Within r²SCAN, Cl in the Σ7 (0001) twist grain boundary of HCP Ru (most stable solute configuration, Γ = 1/1.33 atoms/nm²) is found to have a r_min(Cl–Ru) measured from the solute of 2.39 angstrom, a Bader charge of solute Cl of -0.53 e and a chlorine solute atomic volume from Voronoi analysis of 14.6 Å3. an atom of chlorine replacing scandium at the coincidence interface joining the (111) face of Al3Sc to the (0001) face of ruthenium (lowest-energy site, 1 solute atom per 0.87 nm², 3:13 coincidence of surface unit cells, 16.1° in-plane rotation, Ru strained by 2.7% and 2.7%) was studied in r²SCAN (remark: an idealized interface, with no sites tried inside the Ru), where its r_min(Cl–Ru) measured from the solute equals 2.30 angstrom, its r_min(Cl–Al) measured from the solute equals 2.82 angstrom, its Bader charge of solute Cl equals -0.89 e and its chlorine solute atomic volume from Voronoi analysis equals 16.4 Å3.